Computed values

monoclinic zirconium oxide, C_O center, O site in a shell of 3 Zr, mean radius 2.09 Å, charge states +4 and +3 with net moments of 0 μB and 1 μB respectively / HISS (remark: it has rearranged away from the named sites; such values missed their lab check) / photon energy of vertical emission on electron capture at charge +4, if radiative 1.64 eV / vertical electron photoionization energy of the defect in charge state +3 4.44 eV
alpha-quartz SiO2 (space group P3221), Al on Si's site next to Sn on Si's site, net spin 1 μB at charge 0 and 0 μB at charge -1 / DD-r2SCAN (remark: the pair isn't bound at some charges; such values missed their lab check) / photon energy of vertical emission on electron capture at charge 0, if radiative 5.71 eV / vertical electron photoionization energy of the defect in charge state -1 8.72 eV / classical (Franck-Condon) emission energy for radiative hole capture at charge -1 1.86 eV / vertical optical transition energy for hole ionization at q = 0 4.87 eV
beta-silicon nitride (space group P6₃/m, hexagonal), Si_N–Al_Si complex, N site with Si coordination number 3 and average bond distance 1.73 Å, supercell moment 0 μB for charge 0, 1 μB for charge -1, metastable atomic arrangement for charge -1 / r²SCAN (remark: one charge is never the lowest (negative U); the pair isn't bound at some charges; such energies were too low in their lab check) / photon energy of vertical emission on electron capture at charge 0, if radiative 0.10 eV / vertical electron photoionization energy of the defect in charge state -1 2.61 eV / classical (Franck-Condon) emission energy for radiative hole capture at charge -1 2.38 eV / vertical optical transition energy for hole ionization at q = 0 4.89 eV
beta-gallia, V_Ga–F_O complex, 4 O around the Ga site (mean 1.84 Å) and 3 Ga around the O site (mean 1.91 Å), M = 1 μ_B for charge -1, 0 μ_B for charge -2, charge -1 in its metastable form / DD-r2SCAN (remark: such values missed their lab check) / photon energy of vertical emission on electron capture at charge -1, if radiative 1.74 eV / vertical electron photoionization energy of the defect in charge state -2 4.55 eV
aluminum nitride, Fe_Al center, total magnetization (μB): 5 for q = 0, 4 for q = -1 / HISS (remark: such values missed their lab check) / photon energy of vertical emission on electron capture at charge 0, if radiative 2.35 eV / vertical electron photoionization energy of the defect in charge state -1 3.88 eV / classical (Franck-Condon) emission energy for radiative hole capture at charge -1 2.74 eV / vertical optical transition energy for hole ionization at q = 0 4.27 eV
corundum (aluminium oxide), Pb_Al center, total magnetization (μB): 0 for q = +1, 1 for q = 0 / DD-r2SCAN (remark: such values missed their lab check) / photon energy of vertical emission on electron capture at charge +1, if radiative 3.21 eV / vertical electron photoionization energy of the defect in charge state 0 6.50 eV / classical (Franck-Condon) emission energy for radiative hole capture at charge 0 3.65 eV / vertical optical transition energy for hole ionization at q = +1 6.94 eV
4H-SiC (space group P63mc), vacancy of Si next to interstitial H, on the hexagonal site of Si, net spin 2 μB at charge -1 and 1 μB at charge -2, in a metastable form at charge -2 / HSE06 (remark: the spin is unsure; such energies were too low in their lab check) / photon energy of vertical emission on electron capture at charge -1, if radiative 0.46 eV / vertical electron photoionization energy of the defect in charge state -2 1.19 eV / classical (Franck-Condon) emission energy for radiative hole capture at charge -2 1.95 eV / vertical optical transition energy for hole ionization at q = -1 2.68 eV
ordered Hf₀.₅Zr₀.₅O₂ (space group Pc, monoclinic), V_O–V_O complex, on the O site with 2 Hf + 1 Zr neighbours at a mean 2.11 Å and the O site with 2 Hf + 2 Zr neighbours at a mean 2.19 Å, net spin 0 μB at charge +2 and 1 μB at charge +1 / DD-r2SCAN (remark: a lower electronic state was found; such values missed their lab check) / photon energy of vertical emission on electron capture at charge +2, if radiative 0.91 eV / vertical electron photoionization energy of the defect in charge state +1 3.37 eV
c-indium sesquioxide, Tc_In center, In site in a shell of 6 O, mean radius 2.19 Å, charge states +3 and +2 with net moments of 1 μB and 2 μB respectively / HSE06 (remark: such energies were too low in their lab check) / photon energy of vertical emission on electron capture at charge +3, if radiative 0.76 eV
C (space group Fd-3m), Mg on C's site next to interstitial H, net spin 2 μB at charge +1 and 1 μB at charge 0 / DD-r2SCAN (remark: such values missed their lab check) / photon energy of vertical emission on electron capture at charge +1, if radiative 4.09 eV / vertical electron photoionization energy of the defect in charge state 0 4.46 eV / classical (Franck-Condon) emission energy for radiative hole capture at charge 0 1.13 eV / vertical optical transition energy for hole ionization at q = +1 1.50 eV
monoclinic HfO2 (space group P21/c), Ca on Hf's site next to interstitial H, net spin 1 μB at charge -2 and 0 μB at charge -3, in a metastable form at charge -2 / HISS (remark: one charge is never the lowest (negative U); the pair isn't bound at some charges; the host also self-traps holes; such values missed their lab check) / classical (Franck-Condon) emission energy for radiative hole capture at charge -3 1.71 eV / vertical optical transition energy for hole ionization at q = -2 5.93 eV
wurtzite ZnO (space group P63mc), Si on Zn's site next to a vacancy of O, net spin 1 μB at charge +3 and 0 μB at charge +2 / DD-r2SCAN (remark: one charge is never the lowest (negative U); the pair isn't bound at some charges; such values missed their lab check) / photon energy of vertical emission on electron capture at charge +3, if radiative 0.61 eV / vertical electron photoionization energy of the defect in charge state +2 2.73 eV / classical (Franck-Condon) emission energy for radiative hole capture at charge +2 0.62 eV / vertical optical transition energy for hole ionization at q = +3 2.74 eV
magnesia, Cu_Mg center, total magnetization (μB): 2 for q = +1, 1 for q = 0 / DD-r2SCAN (remark: such values missed their lab check) / photon energy of vertical emission on electron capture at charge +1, if radiative 5.01 eV / vertical electron photoionization energy of the defect in charge state 0 7.70 eV / classical (Franck-Condon) emission energy for radiative hole capture at charge 0 0.93 eV / vertical optical transition energy for hole ionization at q = +1 3.61 eV
zircon-type hafnium orthosilicate, N_O center, total magnetic moment 2 μB for q = +3 and 1 μB for q = +2, metastable configuration at q = +2 / DD-r2SCAN (remark: one charge is never the lowest (negative U); the same atoms are lower as another defect; the spin is unsure; such values missed their lab check) / photon energy of vertical emission on electron capture at charge +3, if radiative 4.06 eV / vertical electron photoionization energy of the defect in charge state +2 7.97 eV / classical (Franck-Condon) emission energy for radiative hole capture at charge +2 0.62 eV / vertical optical transition energy for hole ionization at q = +3 4.53 eV
InGaZnO4 (space group P2/m), Ga on Zn's site next to Zn on Ga's site, with its cations ordered, net spin 1 μB at charge +1 and 0 μB at charge 0, in a metastable form at charge 0 / DD-r2SCAN (remark: such values missed their lab check) / photon energy of vertical emission on electron capture at charge +1, if radiative 1.94 eV / vertical electron photoionization energy of the defect in charge state 0 4.02 eV / classical (Franck-Condon) emission energy for radiative hole capture at charge 0 0.06 eV / vertical optical transition energy for hole ionization at q = +1 2.14 eV
rutile (titania), Mg_Ti center, total magnetization (μB): 1 for q = -1, 0 for q = -2 / DD-r2SCAN (remark: one charge is never the lowest (negative U); depends on the cell's size; such values missed their lab check) / photon energy of vertical emission on electron capture at charge -1, if radiative 1.60 eV
wurtzite BeO (space group P63mc), vacancy of O, net spin 1 μB at charge +1 and 0 μB at charge 0 / r²SCAN (remark: such energies were too low in their lab check) / photon energy of vertical emission on electron capture at charge +1, if radiative 3.43 eV / vertical electron photoionization energy of the defect in charge state 0 7.05 eV / classical (Franck-Condon) emission energy for radiative hole capture at charge 0 1.51 eV / vertical optical transition energy for hole ionization at q = +1 5.13 eV
cubic yttrium(III) oxide, Cu_Y center, Y site in a shell of 6 O, mean radius 2.28 Å, charge states +2 and +1 with net moments of 2 μB and 1 μB respectively / HSE06 (remark: the same atoms are lower as another defect; such energies were too low in their lab check) / photon energy of vertical emission on electron capture at charge +2, if radiative 4.10 eV
BN (space group F-43m), interstitial B, net spin 0 μB at charge +1 and 1 μB at charge 0, in a metastable form at charge 0 / DD-r2SCAN (remark: such values missed their lab check) / photon energy of vertical emission on electron capture at charge +1, if radiative 1.21 eV / vertical electron photoionization energy of the defect in charge state 0 2.71 eV / classical (Franck-Condon) emission energy for radiative hole capture at charge 0 3.97 eV / vertical optical transition energy for hole ionization at q = +1 5.47 eV
zinc-blende GaAs (space group F-43m), interstitial Rh, net spin 2 μB at charge +1 and 1 μB at charge 0 / HSE06 (remark: such energies were too low in their lab check) / photon energy of vertical emission on electron capture at charge +1, if radiative 0.43 eV / vertical electron photoionization energy of the defect in charge state 0 0.80 eV / classical (Franck-Condon) emission energy for radiative hole capture at charge 0 0.55 eV / vertical optical transition energy for hole ionization at q = +1 0.92 eV
indium(III) phosphide, Sb_In center, total magnetization (μB): 1 for q = +1, 0 for q = 0 / HISS (remark: such values missed their lab check) / photon energy of vertical emission on electron capture at charge +1, if radiative 0.12 eV / vertical electron photoionization energy of the defect in charge state 0 0.54 eV / classical (Franck-Condon) emission energy for radiative hole capture at charge 0 1.19 eV / vertical optical transition energy for hole ionization at q = +1 1.61 eV
cadmium telluride, Zr_Cd center, total magnetization (μB): 0 for q = +2, 1 for q = +1 / DD-r2SCAN (remark: such values missed their lab check) / photon energy of vertical emission on electron capture at charge +2, if radiative 0.59 eV / vertical electron photoionization energy of the defect in charge state +1 1.10 eV / classical (Franck-Condon) emission energy for radiative hole capture at charge +1 0.70 eV / vertical optical transition energy for hole ionization at q = +2 1.21 eV
gallium(III) nitride, Zn_Ga–Mg_Ga complex, total magnetization (μB): 1 for q = -1, 0 for q = -2 / r²SCAN (remark: the pair isn't bound at some charges; such energies were too low in their lab check) / photon energy of vertical emission on electron capture at charge -1, if radiative 1.35 eV / vertical electron photoionization energy of the defect in charge state -2 1.89 eV / classical (Franck-Condon) emission energy for radiative hole capture at charge -2 0.47 eV / vertical optical transition energy for hole ionization at q = -1 1.01 eV
diamond cubic Si (space group Fd-3m), Al on Si's site next to interstitial C, net spin 0 μB at charge +1 and 1 μB at charge 0, in a metastable form at charge 0 / HISS (remark: it has rearranged away from the named sites; the same atoms are lower as another defect; such values missed their lab check) / photon energy of vertical emission on electron capture at charge +1, if radiative 0.58 eV / vertical electron photoionization energy of the defect in charge state 0 0.70 eV / classical (Franck-Condon) emission energy for radiative hole capture at charge 0 0.72 eV / vertical optical transition energy for hole ionization at q = +1 0.84 eV